DFT results

Calculations on BaF2(110) with a TiN(100) overlayer with r2SCAN+rVV10 yield a smallest cross-interface atomic separation of 2.46 Å and a dipole-induced potential shift at the interface of 1.88 eV.
With r2SCAN+rVV10 with HSE06 band edges, we obtain for AcCl3(10-11) on a Si(100) substrate a band offset VBM(film) − VBM(substrate) of -3.49 eV and a band offset CBM(film) − CBM(substrate) of 1.67 eV.
With r2SCAN+rVV10, we obtain for Cs2PtCl6(100) with a Ti2AlC(0001) overlayer, fit 2 (remark: this method failed a lab check: work of separation) a work of separation of 0.807 J/m^2.
Calculations on Mo(110)/La2O3(0001) with r2SCAN+rVV10 with HSE06 band edges yield an electron Schottky barrier of 1.07 eV.
Calculations on TiGa3(101) with a Ta5Si3(110) overlayer with r2SCAN+rVV10 yield a work of separation of 4.36 J/m^2, a smallest cross-interface atomic separation of 2.46 Å and a work function difference (film minus the substrate) of -0.217 eV.
Calculations on Ru(0001)/corundum-structured Al2O3(0001) with r2SCAN+rVV10 with HSE06 band edges yield an electron Schottky barrier of 5.38 eV.
With r2SCAN+rVV10, we obtain for AlN(11-20) with a VIr3(110) overlayer (remark: this method failed a lab check: work of separation) a work of separation of 2.68 J/m^2.
Calculations on P63/mmc Ti2AlN(0001) on F-43m AlAs(110), fit 3 with r2SCAN+rVV10 yield a smallest cross-interface atomic separation of 2.44 Å and a dipole-induced potential shift at the interface of 0.543 eV.
With r2SCAN+rVV10, we obtain for Fm-3m LaS(100) on P63/mmc BN(0001) a smallest cross-interface atomic separation of 3.37 Å and a dipole-induced potential shift at the interface of 0.270 eV.
Calculations on CaCO3(21-34) with a NbP(101) overlayer with r2SCAN+rVV10 yield a smallest cross-interface atomic separation of 2.13 Å and a dipole-induced potential shift at the interface of 1.15 eV.
Calculations on Fm-3m Au(111) on Fd-3m ZnRh2O4(111) with r2SCAN+rVV10 yield a smallest cross-interface atomic separation of 2.46 Å and a dipole-induced potential shift at the interface of 0.828 eV.
Calculations on a-Si0.7Ti0.3O2 on top of GaN with r2SCAN with hybrid band edges (remark: a learned potential made the glass) yield a valence-edge offset (barrier for holes) of 2.42 eV.